First-principles data

[DFT-HSE06] RbInBr6 in P1: compression modulus = 3 GPa
[PET-OMat-S (machine-learned potential)] Mn2IrSn in F-43m (remark: not the ground state): elastic stiffness constant C11 = 62.23 GPa, elastic stiffness constant C12 = 118.6 GPa, elastic stiffness constant C44 = 74.39 GPa
[DFT-PBEsol] Ti2TaAl3 in P2/m: longitudinal sound speed in the polycrystalline material = 6.165 km s⁻¹, S-wave velocity of the polycrystalline material = 3.481 km s⁻¹, Debye temperature derived from elastic moduli = 457.9 K
[DFT (LDA)] W5Mo3 in P-4m2 (remark: doubtful): near-Fermi-level density of states (DOS, window half-width ≈ 0.2 eV) = 0.474 states/eV per atom
[BLYP] CoMn3Ni4 in P4/mmm (remark: not the ground state): near-Fermi-level density of states (DOS, window half-width ≈ 0.2 eV) = 1.320 states/eV per atom, spin polarisation of the electronic states near the Fermi level = 11.82 %, maximum atom-resolved spin moment = 1.701 μ_B
[WC] BaSrZn4 in P6/mmm, in the BaSrAu4 lattice: near-Fermi-level density of states (DOS, window half-width ≈ 0.2 eV) = 0.894 states/eV per atom
[r²SCAN+rVV10] Ti3TaMoAl in I4/mmm: near-Fermi-level density of states (DOS, window half-width ≈ 0.4 eV) = 1.185 states/eV per atom
[DFT-HSE06] InSnSb2 in Cmmm: calculated energy gap = 0.00 eV
[DFT-PBEsol] LaRh3Al2 in P6/mmm: near-Fermi-level density of states (DOS, window half-width ≈ 0.2 eV) = 0.542 states/eV per atom, shear modulus (VRH average) = 77.47 GPa, VRH Young's modulus = 198.2 GPa, elastic stiffness constant C11 = 251.9 GPa, elastic stiffness constant C12 = 76.18 GPa, elastic stiffness constant C13 = 107.5 GPa
[DFT-r2SCAN] BeZnS2 in Pmc21: density = 3.406 g cm⁻³, average distance from each atom to its closest neighbor = 2.168 Å, a = 3.600 Å, b lattice parameter = 6.298 Å, c = 5.957 Å, average distance from the S site to its 4 nearest neighbors = 2.225 Å
[PET-OMAD-S (machine-learned potential)] ZnGaN2 in P-4m2: highest Γ-point phonon frequency of the simulation cell = 638.0 1/cm
[rVV10] BaBi2Se4 in R-3m: elastic stiffness constant C13 = 27.71 GPa, elastic stiffness constant C33 = 49.46 GPa, elastic stiffness constant C44 = 26.90 GPa, ν_VRH = 0.274
[SCAN] Ru2GaP in P4/mmm: V/N = 12.7 A^3/atom
[DFT-PBEsol] Lu2In2GaN5 in R-3m: Debye temperature derived from elastic moduli = 417.8 K
[DFT-HSE06] CdGe3I8 in R-3m (remark: doubtful: it includes the strain energy of another functional's geometry): formation energy referenced to the R-3m phases of GeI2 and CdI2 = 5.780 meV atom⁻¹
[DFT-PBEsol] Y4Sc2C3 in C2/m (remark: without LO-TO splitting): top zone-centre optical mode = 486 1/cm
[DFT-HSE06] ScNb2Pt6Ni3 in C2/m: calculated energy gap = 0.00 eV
[MACE-MPA-0 (machine-learned potential)] KNaTa2O6 in Fm-3m, (001) plane strained biaxially by -4.5%: V/N = 12.0 A^3/atom
[PET-OMat-S (machine-learned potential)] ScHf4Ti in Amm2, (100) plane strained biaxially by +1.2%: E_strain = 4.013 meV atom⁻¹, average in-plane stress (tensile positive) = 2.409 GPa
[RPA@r²SCAN] SrCuSF in P4/nmm: ΔEf = -2.35 eV/atom
[GFN1-xTB (tight binding)] VTiCN in R3m, at p = 7.5 GPa: V/N = 8.5 A^3/atom
[DFT-r2SCAN] VPdGeSi in Pmn21, on the lattice of HfPdGeSi: magnetic moment per atom = 0.53 μB/atom
[rVV10] hexagonal GeSb4Te7 in P-3m1, +1.6% strain applied along the [1-100] axis (remark: doubtful: the gap is so narrow that the bands may be crossed or inverted): calculated energy gap = 0.09 eV; vs measured: GeSb4Te7 (amorphous): optical gap = 0.5 eV (film, optical transmission)
[DFT-PBEsol] AgCu2PS4 in Pmn21, +0.8% biaxial strain in the (001) plane: min. optical phonon freq. at Γ (imag. as negative) = 40.07 1/cm